At the HSE06 level, Ti3RuCN (space group Amm2, no. 38) (with the lattice vectors of HfTi3CN) shows a computed bandgap energy of 0.00 eV.

According to DSH, NaIO3 (space group Pmn21) has a computed bandgap energy of 4.31 eV.

At the HSE06 level, CsSn2F5 (space group I4/mmm) (on the lattice of CsPb2F5) shows a computed bandgap energy of 3.94 eV.

According to HSE06, Ni2ZrSc (space group Cmmm, no. 65) has a computed bandgap energy of 0.00 eV.

According to PBEsol, W3Ti2S4Se6 (space group P3m1, no. 156) has a computed bandgap energy of 0.00 eV.

At the LDA level, Al2CuSeTe3 (space group P1, no. 1) shows a computed bandgap energy of 0.00 eV.

According to r²SCAN, LaTlSe2 (space group P63/mmc) has a computed bandgap energy of 2.04 eV.

At the TM level, TaBa2O4 (space group I4/mmm, no. 139) (at a pressure of 2 GPa) shows a computed bandgap energy of 0.00 eV.

According to HSE06, Ag4ICl3 (space group Pm-3m, no. 221) has a computed bandgap energy of 1.94 eV.

At the LDA level, Al2Se3 (space group Imm2) shows a computed bandgap energy of 1.28 eV. As measured, Al2Se3 (defect wurtzite, P63mc) has a band gap of 3.1 eV (300 K).

According to r²SCAN+rVV10, Mn3Pb (space group Pm-3m) (remark: not the ground state) has a computed bandgap energy of 0.00 eV.

According to GW (G₀W₀@HSE06), half-Heusler MgLiAs has a computed bandgap energy of 2.34 eV.

According to WC, MgRuSn (space group Pmmm) (on the lattice of MgRuGa) has a computed bandgap energy of 0.00 eV.

According to HSE06, Mg2PbSiSb4 (space group I-4) (+0.8% biaxial strain in the (001) plane) has a computed bandgap energy of 0.66 eV.

At the HSE06 level, KCs2AsF6 (space group Fm-3m, no. 225) shows a computed bandgap energy of 5.98 eV.

According to HSE03, Bi3Sn2Hf4Sb3 (space group Fmm2, no. 42) has a computed bandgap energy of 0.00 eV.

At the r²SCAN+D3(BJ) level, Hg2I4BrCl (space group P1, no. 1) shows a computed bandgap energy of 2.04 eV.

At the r²SCAN+D3(BJ) level, Ga2Se2S (space group Cm, no. 8) ((100) biaxial strain, ε = -3%) shows a computed bandgap energy of 1.44 eV.

At the HSE06 level, InIrTiMg (space group F-43m, no. 216) shows a computed bandgap energy of 1.23 eV.

At the HSE12+SOC level, Nb3Rh (space group Pm-3n) shows a computed bandgap energy of 0.00 eV. When it is measured, the band gap is 0 eV (A15, a metal, no gap).

According to HSE06, Pt2Al (space group Cmc21) has a computed bandgap energy of 0.00 eV.

According to r²SCAN, Ba4PI4Br (space group C2/m, no. 12) ((100) biaxial strain, ε = +0.8%) has a computed bandgap energy of 2.00 eV.

At the HSE06 level, TiCo2Pt (space group P4/mmm) (-2.25% biaxial strain in the (001) plane) (remark: doubtful) shows a computed bandgap energy of 0.00 eV.

According to rVV10, Sn2S3Te (space group P-3m1, no. 164) ((0001) biaxial strain, ε = +1%) has a computed bandgap energy of 0.29 eV.